Calculated properties

| crystal | space group | case | functional | remark | result |
|---|---|---|---|---|---|
| MnGa2S4 (manganese gallium sulfide) | I-4, No. 82 | temperature: 300, grain: 50, mass of: S, mass: 128.0 | Boltzmann equation in the hybrid HSE06, with S's mass set to 128 | without scattering by spins | lattice thermal conductivity along the b axis at 300 K from the Boltzmann transport equation in HSE06 with the atomic mass of one element changed 6.58 W m-1 K-1; c-axis lattice thermal conductivity κl at T = 300 K from Boltzmann transport with the HSE06 hybrid functional and a modified mass for one element 8.75 W m-1 K-1; HSE06 mean phonon thermal conductivity κph from the Boltzmann transport equation for 50 nm grains at 300 K with the mass of one atomic species altered 2.85 W m-1 K-1 |
| CuCd2(PO4)2 | P-1, No. 2 | temperature: 300, mass of: Cd, mass: 24.3 | Boltzmann equation in the hybrid HSE06, with Cd's mass set to 24.3 | without scattering by spins | lattice thermal conductivity along the b axis at 300 K from the Boltzmann transport equation in HSE06 with the atomic mass of one element changed 6.33 W m-1 K-1; c-axis lattice thermal conductivity κl at T = 300 K from Boltzmann transport with the HSE06 hybrid functional and a modified mass for one element 5.01 W m-1 K-1 |
| Cd2MnTe3 | P3m1, No. 156 | temperature: 300, mass of: Mn, mass: 112.4 | Boltzmann equation in the hybrid HSE06, with Mn's mass set to 112.4 | without scattering by spins | lattice thermal conductivity along the b axis at 300 K from the Boltzmann transport equation in HSE06 with the atomic mass of one element changed 6.30 W m-1 K-1; c-axis lattice thermal conductivity κl at T = 300 K from Boltzmann transport with the HSE06 hybrid functional and a modified mass for one element 5.98 W m-1 K-1 |
| Cu2Mg(PO4)2 | P1, No. 1 | temperature: 300, mass of: Mg, mass: 63.5 | Boltzmann equation in the hybrid HSE06, with Mg's mass set to 63.5 | without scattering by spins | lattice thermal conductivity along the b axis at 300 K from the Boltzmann transport equation in HSE06 with the atomic mass of one element changed 5.25 W m-1 K-1; c-axis lattice thermal conductivity κl at T = 300 K from Boltzmann transport with the HSE06 hybrid functional and a modified mass for one element 6.27 W m-1 K-1 |
| RbGd2CuS4 | Cmcm, No. 63 | temperature: 300, mass of: Cu, mass: 127.1 | Boltzmann equation in the hybrid HSE06, with Cu's mass set to 127.1 | without scattering by spins | lattice thermal conductivity along the b axis at 300 K from the Boltzmann transport equation in HSE06 with the atomic mass of one element changed 1.79 W m-1 K-1; c-axis lattice thermal conductivity κl at T = 300 K from Boltzmann transport with the HSE06 hybrid functional and a modified mass for one element 2.12 W m-1 K-1 |
| Nd2SnTe | I41/amd | temperature: 300, mass of: Nd, mass: 60.0 | Boltzmann equation in the hybrid HSE06, with Nd's mass set to 60 | without scattering by electrons; metallic, and in good metals electrons carry most of the heat; the lattice part leaves out scattering by electrons, so may be too high | lattice thermal conductivity along the b axis at 300 K from the Boltzmann transport equation in HSE06 with the atomic mass of one element changed 20.92 W m-1 K-1; c-axis lattice thermal conductivity κl at T = 300 K from Boltzmann transport with the HSE06 hybrid functional and a modified mass for one element 15.64 W m-1 K-1 |
| VO (vanadium(II) oxide) | Pmmn, No. 59 | temperature: 300, grain: 20, mass of: O, mass: 32.0 | Boltzmann equation in the hybrid HSE06, with O's mass set to 32 | without scattering by spins | lattice thermal conductivity along the b axis at 300 K from the Boltzmann transport equation in HSE06 with the atomic mass of one element changed 61.03 W m-1 K-1; c-axis lattice thermal conductivity κl at T = 300 K from Boltzmann transport with the HSE06 hybrid functional and a modified mass for one element 52.58 W m-1 K-1; HSE06 mean phonon thermal conductivity κph from the Boltzmann transport equation for 20 nm grains at 300 K with the mass of one atomic species altered 20.83 W m-1 K-1 |
| AgHf4N3 | R-3m | temperature: 300, mass of: N, mass: 56.0 | Boltzmann equation in the hybrid HSE06, with N's mass set to 56 | without scattering by electrons; metallic, and in good metals electrons carry most of the heat; the lattice part leaves out scattering by electrons, so may be too high | lattice thermal conductivity along the b axis at 300 K from the Boltzmann transport equation in HSE06 with the atomic mass of one element changed 6.51 W m-1 K-1; c-axis lattice thermal conductivity κl at T = 300 K from Boltzmann transport with the HSE06 hybrid functional and a modified mass for one element 2.32 W m-1 K-1 |